First-principles data

Calculations on the reaction Rh(cyclo[CH2CH2CHCHCH2CHCHCH])(acac)* → Rh(acac)* + cyclo[CH2CH2CHCHCH2CHCHCH]* on Rh(211) (acac: acetylacetonate) with harmonic transition-state theory on r²SCAN+rVV10//rev-vdW-DF2 (remark: the same calculation in rev-vdW-DF2 missed its lab check on barriers; an adsorbate's ring lies on the surface, and has nearly left its metal; the slab's lower magnetic state isn't used) yield a log10 of the forward rate constant in s⁻¹ at 200 °C of 7.2, a log10 of the forward rate constant in s⁻¹ at 300 °C of 8.2 and a log10 of the forward rate constant in s⁻¹ at 400 °C of 8.8.

Calculations on the surface reaction Ir(CH2CHCH2)(CO)3(ads) → Ir(CH2CHCH2)(CO)2(ads) + CO(ads) on NH-covered Ir(211) (7.7 NH per nm²) (1.82 nm² cell) with harmonic transition-state theory on optB88-vdW//rev-vdW-DF2 (remark: the same calculation in rev-vdW-DF2 missed its lab check on clean surfaces' barriers; an adsorbed state may be short-lived; it may split as it lands; may be too fast, as any rise to the separated fragments isn't counted) yield a log10 of the forward rate constant in s⁻¹ at 200 °C of 12.6, a log10 of the forward rate constant in s⁻¹ at 300 °C of 12.6 and a log10 of the forward rate constant in s⁻¹ at 400 °C of 12.6.